First-principles data

According to optB86b-vdW on r2SCAN geometries, vacancy-assisted Au migration in molybdenum disilicide (space group I4/mmm, tetragonal) (substitutional on the Mo site, paired with V_Mo) (remark: not checked against measurements; may not be converged with the cell's size) has an Eb(solute–vacancy), with Eb > 0 for attraction of 0.35 eV.

At the RPBE on r2SCAN geometries level, vacancy-assisted Na migration in tungsten carbide (space group P-6m2, hexagonal) (substitutional on the W site, paired with V_W) (remark: not checked against measurements; may not be converged with the cell's size) shows an Eb(solute–vacancy), with Eb > 0 for attraction of 1.11 eV.

According to optB86b-vdW on r2SCAN geometries, vacancy-assisted Cu migration in tungsten disilicide (space group I4/mmm, tetragonal) (substitutional on the Si site, paired with V_Si) (remark: not checked against measurements; may not be converged with the cell's size) has an Eb(solute–vacancy), with Eb > 0 for attraction of -0.43 eV.

According to optB86b-vdW on r2SCAN geometries, Ag migration by the vacancy mechanism in Ta2N (space group P-31m) (on Ta's site, paired with a vacancy of Ta) (remark: not checked against measurements) has an Eb(solute–vacancy), with Eb > 0 for attraction of 0.44 eV.

According to optB86b-vdW on r2SCAN geometries, Mo migration by the vacancy mechanism in TaN (space group P-6m2) (on Ta's site, paired with a vacancy of Ta) (remark: not checked against measurements) has an Eb(solute–vacancy), with Eb > 0 for attraction of 0.20 eV.

According to PBEsol on r2SCAN geometries, vacancy-assisted Ru migration in iridium oxide (space group P4_2/mnm, tetragonal) (substitutional on the Ir site, paired with V_Ir) (remark: not checked against measurements) has an Eb(solute–vacancy), with Eb > 0 for attraction of 0.03 eV.

At the PBEsol on r2SCAN geometries level, vacancy-assisted Zn migration in titanium aluminum nitride TiAlN2 (space group I4_1/amd, tetragonal) (ordered alloy, substitutional on the N site, paired with a N vacancy) (remark: not checked against measurements) shows an Eb(solute–vacancy), with Eb > 0 for attraction of 0.71 eV.

At the optB86b-vdW on r2SCAN geometries level, vacancy-assisted Ag migration in hafnium nitride (space group Fm-3m, cubic) (substitutional on the Hf site, paired with V_Hf) (remark: not checked against measurements) shows an Eb(solute–vacancy), with Eb > 0 for attraction of 0.01 eV.

At the optB86b-vdW on r2SCAN geometries level, vacancy-assisted Co migration in niobium nitride (space group P-6m2, hexagonal) (substitutional on the Nb site, paired with V_Nb) (remark: not checked against measurements) shows an Eb(solute–vacancy), with Eb > 0 for attraction of 0.78 eV.

At the RPBE on r2SCAN geometries level, vacancy-assisted Ru migration in cobalt disilicide (space group Fm-3m, cubic) (substitutional on the Co site, paired with V_Co) (remark: not checked against measurements) shows an Eb(solute–vacancy), with Eb > 0 for attraction of 0.16 eV.

According to PBEsol on r2SCAN geometries, Na migration by the vacancy mechanism in Ti5Si3 (space group P63/mcm) (on Ti's site, paired with a vacancy of Ti) (remark: not checked against measurements) has an Eb(solute–vacancy), with Eb > 0 for attraction of 0.19 eV.

According to DFT-r2SCAN, Cu migration by the vacancy mechanism in RuAl (space group Pm-3m) (on Ru's site, paired with a vacancy of Ru) (remark: not checked against measurements) has an Eb(solute–vacancy), with Eb > 0 for attraction of 0.21 eV.

According to DFT-r2SCAN, vacancy-assisted Mo migration in RuTi intermetallic (space group Pm-3m, cubic) (substitutional on the Ru site, paired with V_Ru) (remark: not checked against measurements) has an Eb(solute–vacancy), with Eb > 0 for attraction of -0.08 eV.

According to PBEsol on r2SCAN geometries, vacancy-assisted Ni migration in diniobium nitride (space group P-31m, trigonal) (substitutional on the Nb site, paired with V_Nb) (remark: not checked against measurements) has an Eb(solute–vacancy), with Eb > 0 for attraction of 0.40 eV.

According to DFT-r2SCAN, vacancy-assisted Cu migration in vanadium aluminum carbide (space group P6_3/mmc, hexagonal) (substitutional on the Al site, paired with V_Al) (remark: not checked against measurements) has an Eb(solute–vacancy), with Eb > 0 for attraction of -0.11 eV.

At the DFT-r2SCAN level, vacancy-assisted Ru migration in hafnium diboride (space group P6/mmm, hexagonal) (substitutional on the Hf site, paired with V_Hf) (remark: not checked against measurements; may not be converged with the cell's size) shows an Eb(solute–vacancy), with Eb > 0 for attraction of 0.62 eV.